{"compound": "RuBi2O6", "space_group": "C2/m, no. 12", "system": "-0.8% biaxial strain in the (100) plane", "method": "SevenNet-0 (machine-learned potential)", "volume [Å³ per atom]": 13.8}
{"compound": "TaPt2Pd", "space_group": "Pmmn, no. 59", "system": "+1.6% biaxial strain in the (001) plane", "method": "SevenNet-l3i5 (machine-learned potential)", "volume [Å³ per atom]": 16.1}
{"compound": "MoTaSnS6", "space_group": "Cm, no. 8", "method": "rVV10", "volume [Å³ per atom]": 20.7}
{"compound": "Zr3Au2In", "space_group": "P4/mmm, no. 123", "system": "+1% uniaxial strain along [001]", "method": "r²SCAN", "volume [Å³ per atom]": 20.4}
{"compound": "Co2Ag3", "space_group": "R-3m, no. 166", "method": "SevenNet-l3i5 (machine-learned potential)", "volume [Å³ per atom]": 15.2}
{"compound": "MgZnSn2Sb4", "space_group": "I-4, no. 82", "method": "LDA", "volume [Å³ per atom]": 31.7}
{"compound": "Hf5Os4Co", "space_group": "P4/mmm, no. 123", "system": "-3% biaxial strain in the (001) plane", "method": "SevenNet-l3i5 (machine-learned potential)", "volume [Å³ per atom]": 16.7}
{"compound": "MnFe2Pt2Ni", "space_group": "P4/mmm, no. 123", "method": "AM05", "remark": "not the ground state", "volume [Å³ per atom]": 12.8}
{"compound": "HfTiGe2O8", "space_group": "I-4, no. 82", "system": "-0.8% biaxial strain in the (001) plane", "method": "PET-MAD-S 1.6 (machine-learned potential)", "volume [Å³ per atom]": 9.8}
{"compound": "Cd2Zn3SeSTe3", "space_group": "Cm", "system": "Cm order with 56% unlike pairs", "method": "PBEsol", "volume [Å³ per atom]": 27.3}
{"compound": "SnPtS4", "space_group": "P-4m2, no. 115", "system": "+2% uniaxial strain along [001]", "method": "MACE-MPA-0 (machine-learned potential)", "volume [Å³ per atom]": 22.6}
{"compound": "Ta2CrZn", "space_group": "P4/mmm, no. 123", "method": "SCAN", "volume [Å³ per atom]": 15.0}
{"compound": "IrPd2AgO6", "space_group": "R3", "method": "PBEsol", "volume [Å³ per atom]": 11.6}
{"compound": "C5H10N2Se2", "space_group": "C2/c, no. 15", "method": "HSE06+D3", "volume [Å³ per atom]": 10.0}
{"compound": "BaPd3Ge", "space_group": "I4mm", "method": "PET-MAD-S 1.6 (machine-learned potential)", "volume [Å³ per atom]": 20.6}
{"compound": "PtNi2Cu2Al5", "space_group": "P4mm, no. 99", "method": "r²SCAN", "volume [Å³ per atom]": 12.7}
{"compound": "Ta5Al", "space_group": "C2/m, no. 12", "system": "at 6 GPa", "method": "r²SCAN+SOC", "volume [Å³ per atom]": 17.2}
{"compound": "Au4GeSb3", "space_group": "Pm-3m", "method": "HSE06", "volume [Å³ per atom]": 22.3}
{"compound": "Ag2TeCl6", "space_group": "R-3, no. 148", "system": "-1% biaxial strain in the (11-20) plane", "method": "r²SCAN+D3(BJ)", "volume [Å³ per atom]": 24.7}
{"compound": "KNaCu2S2", "space_group": "Pmma, no. 51", "system": "Cm order with 57% unlike pairs", "method": "PBEsol", "remark": "doubtful: it relaxed to a cell whose proportions differ from the given one's by over 8%", "volume [Å³ per atom]": 19.4}
{"compound": "Pb3Au2Zn2P4", "space_group": "P-3m1", "method": "PBEsol", "volume [Å³ per atom]": 21.2}
{"compound": "Sc5Ni4Ga", "space_group": "P4/mmm, no. 123", "method": "vdW-DF2", "volume [Å³ per atom]": 17.3}
{"compound": "BaSr2Sc2O6", "space_group": "I4/mmm, no. 139", "method": "r²SCAN", "volume [Å³ per atom]": 15.8}
{"compound": "quaternary Heusler CrFeCoGe", "space_group": "F-43m, no. 216", "method": "TM", "volume [Å³ per atom]": 11.3}
{"compound": "LaNiSb", "space_group": "P6_3/mmc, no. 194", "method": "rMS-RPBEl", "volume [Å³ per atom]": 23.6}
{"compound": "TiIrCu4", "space_group": "F-43m, no. 216", "method": "HSE06", "volume [Å³ per atom]": 12.6}
{"compound": "SrAgSn", "space_group": "P-62m, no. 189", "method": "PBEsol", "volume [Å³ per atom]": 25.8}
{"compound": "IrTeF", "space_group": "P3m1, no. 156", "method": "r²SCAN+rVV10", "volume [Å³ per atom]": 18.5}
{"compound": "Cr3Sn", "space_group": "Pm-3n, no. 223", "method": "LDA", "volume [Å³ per atom]": 12.9}
{"compound": "V4Co5Bi5", "space_group": "I-4, no. 82", "method": "PET-OMat-S (machine-learned potential)", "volume [Å³ per atom]": 18.5}
{"compound": "Na2GaI3", "space_group": "C2/c", "method": "r²SCAN", "volume [Å³ per atom]": 34.5}
{"compound": "YTeF", "space_group": "P6_3/mmc, no. 194", "method": "HSE06", "volume [Å³ per atom]": 24.5}